Q: What does r2SCAN give for a neutral vacancy on the potassium sublattice in KTlCl2 in R-3m (28-atom simulation cell)?
A: The total magnetization of the cell is 1 μ_B and the highest spin moment of any atom is 0.074 μ_B.

Q: What does LDA give for manganese replacing nickel in Mg2Ni3As in R-3m (1 of 12 replaced)?
A: The near-Fermi-level density of states (DOS, window half-width ≈ 0.4 eV) is 0.513 states/eV per atom, the spin polarisation of the electronic states near the Fermi level is -1.67 %, the total magnetization of the cell is 2.798 μ_B and the highest spin moment of any atom is 3.121 μ_B.

Q: What does r2SCAN give for sulfur replacing chlorine (next to 1 Mg and 2 Mn) in a sheet of Mg2MnCl6 (1 of 18 replaced) (remark: doubtful)?
A: The electron work function is 6.3 eV.

Task: estimate the HISS result for neutral lanthanum on the palladium site in LaPd2O4 in I41/a (28-atom simulation cell).
Answer: near-Fermi-level density of states (DOS, window half-width ≈ 0.4 eV) 0.244 states/eV per atom

Q: What does PBEsol give for Zr2TaFe in P4mm?
A: The C12 is 89.18 GPa, the C13 is 117.4 GPa, the C33 is 153.1 GPa, the C44 is 55.69 GPa, the highest spin moment of any atom is 0.852 μ_B and the Poisson's ratio νH in the Hill approximation is 0.352.

Task: estimate the HSE06 result for Pb substituting for Bi (5-fold site) in Ba2Ag4Bi3Sb in C222 (1 in 9).
Answer: substitution energy E_sub 0.7 eV

Q: What does HSE06 give for Ca2Mg25Sc18Ru9 in Pm (widely separated impurity pair) (remark: doubtful: it includes the strain energy of another functional's geometry)?
A: The binding energy Eb of the defect pair (negative for attraction) is 0.176 eV.

Task: estimate the vdW-DF2 result for the (001) surface plane of ordered In0.5GaAl0.5O3 in C2/c (film 10.4 angstroms in thickness).
Answer: EA 5.6 eV

Task: estimate the HSE06 result for a neutral vacancy on the fluorine sublattice (next to 4 Ba and 5 F) in Ba7F12Cl2 in P-6 (42-atom simulation cell).
Answer: mean radial displacement of the defect's first coordination shell (positive outward) 0.009 Å and maximum host-atom displacement 0.054 Å

Q: What does HSE12 give for the (110) surface plane of Mn2FeGa in Fm-3m (film 6.1 angstroms in thickness)?
A: The near-Fermi-level density of states (DOS, window half-width ≈ 0.2 eV) is 0.203 states/eV per atom, the spin polarisation of the electronic states near the Fermi level is 25.65 % and the highest spin moment of any atom is 4.055 μ_B.

Task: estimate the HSE06 result for iron replacing zinc in silver tetraiodozincate (Ag2ZnI4) in Pmn21 (1 of 4 replaced) (remark: doubtful: it includes the strain energy of another functional's geometry).
Answer: substitution energy E_sub 0.3 eV

Task: estimate the PET-OMat-S (machine-learned potential) result for the (10-11) surface plane of Fe2Sb3 in R-3c (film 5.2 angstroms in thickness).
Answer: γ_surf 0.4 J/m^2

Q: What does PBEsol+DMFT give for Ti6CrGa5 in Immm?
A: The theoretical energy band gap is 0.0 eV.

Task: estimate the RPA@r²SCAN result for Ti2Si in I4/mcm.
Answer: ΔHf -0.6 eV atom⁻¹

Q: What does MACE-MPA-0 (machine-learned potential) give for Re substituting for Mo (next to 8 Mo and 4 Ni) in Mo6PtNi in P4/mmm (1 in 24)?
A: The substitution energy E_sub is -0.4 eV.

Q: What does LDA give for the (100) surface plane of SrGeOSe2 in P212121 (film 9.3 angstroms in thickness)?
A: The EA is 3.9 eV.

Task: estimate the PBEsol result for Pb2ClF5 in I4mm.
Answer: ΔHf -1.9 eV atom⁻¹

Q: What does r2SCAN give for the (110) surface of Ta3Pt4 in I4/mmm (4.7 Å film)?
A: The γ_surf is 2.0 J/m^2.

Task: estimate the LDA result for the (010) surface plane of Au3In5Sb in Imm2 (film 13.9 angstroms in thickness) (remark: doubtful: it includes the strain energy of another functional's geometry).
Answer: γ_surf 0.9 J/m^2

Q: What does r²SCAN+rVV10 give for the (0001) surface plane of cobalt (Co) in R-3m (film 22.6 angstroms in thickness)?
A: The near-Fermi-level density of states (DOS, window half-width ≈ 0.2 eV) is 0.792 states/eV per atom, the spin polarisation of the electronic states near the Fermi level is -67.57 % and the highest spin moment of any atom is 2.131 μ_B.

Q: What does PBEsol give for nickel replacing palladium in NbPdSi in Pnma (1 of 8 replaced)?
A: The substitution energy E_sub is 0.0 eV.

Q: What does PBEsol give for Cd substituting for Ga in Sr2Au6Ga3 in R-3c (1 in 12)?
A: The near-Fermi-level density of states (DOS, window half-width ≈ 0.4 eV) is 0.350 states/eV per atom.

Task: estimate the revM06 result for a neutral Te vacancy (next to 1 Sc, 3 Tl and 2 Y) in YScTl2Te4 in P2/m (32-atom cell).
Answer: theoretical HOMO-LUMO gap 1.904 eV

Task: estimate the r2SCAN result for the (010) surface plane of Ca6Zn5Ga in Cmmm (film 15.3 angstroms in thickness).
Answer: electron work function 3.1 eV

Task: estimate the rMS-RPBEl result for ScIrGa in Pnma.
Answer: near-Fermi-level density of states (DOS, window half-width ≈ 0.4 eV) 0.522 states/eV per atom

Q: What does r2SCAN give for a neutral vacancy on the platinum sublattice in CoPtNi6 in P4/mmm (32-atom supercell, referenced to the pure elements) (remark: doubtful: it includes the strain energy of another functional's geometry)?
A: The formation energy is 1.8 eV.

Task: estimate the r²SCAN+D3(BJ) result for neutral phosphorus on the vanadium site in ZnPVO5 in C2/c (32-atom supercell, referenced to the pure elements) (remark: doubtful: the cell's symmetry or starting geometry may have kept it from a lower structure).
Answer: formation energy 6.1 eV

Task: estimate the MS1 result for the (101) surface plane of VMoTaO6 in P-421m (film 8.3 angstroms in thickness).
Answer: valence band maximum below the vacuum level 4.8 eV

Q: What does r2SCAN give for Ti3WCu2 in P4/mmm?
A: The ΔHf is 0.0 eV atom⁻¹.

Task: estimate the LDA result for the (11-20) surface of AlB2-type CrB2 in P6/mmm (5.9 Å film).
Answer: electron work function 5.8 eV
When CrB2 (P6/mmm) is measured, the work function is 3.36 eV (thermionic constant term, thermionic emission).

Q: What does PBEsol give for MnFeCo4Ni4 in Pmm2 (remark: doubtful)?
A: The net magnetic moment μ is 0.9 Bohr magnetons per atom.

Q: What does vdW-DF3-opt1 give for Ca2BiF in P21/c?
A: The conduction-band effective mass is 0.12 m_0.